According to PBE0-D3(BJ) on r2SCAN+rVV10 geometries, the reaction Si-O + H2 → Si-H + H-O of one molecule with one Si-O bond in Si22C22O33H66 supercell representing low-k OSG (SiCOH) with one terminal methyl per Si (arithmetic mean across 3 typical bonds) (remark: barely checked against measurements; the glass is a bond-switching model; probably about 0.2 eV too low, to judge by coupled cluster on molecules) has an energy of the transition state with respect to the separated reactants (free molecule and glass) of 2.65 eV and an activation barrier ΔE‡ referenced to the molecule's most stable precursor state at the bond of 2.61 eV.

At the hybrid DFT (HSE06) level, Al on Zr's site next to a vacancy of O in monoclinic ZrO2 [P21/c] (in its lowest form at each charge) (remark: not checked against measurements) shows a formation energy change ΔE_form at the VBM for defect charge +1 and a -1.5% hydrostatic change in cell volume of -80 meV, a formation energy change ΔE_form at the VBM for defect charge +1 and a +1.5% hydrostatic change in cell volume of 53 meV, an E_form(ε_biax = -2%) − E_form(ε_biax = 0), (001) plane, q = +1, EF = EV of -436 meV, an E_form(ε_biax = +2%) − E_form(ε_biax = 0), (001) plane, q = +1, EF = EV of 239 meV, a change in defect formation energy at -1% strain under uniaxial stress along [100], charge state +1, Fermi level at the VBM of -42 meV and a change in defect formation energy at +1% strain under uniaxial stress along [100], charge state +1, Fermi level at the VBM of 41 meV.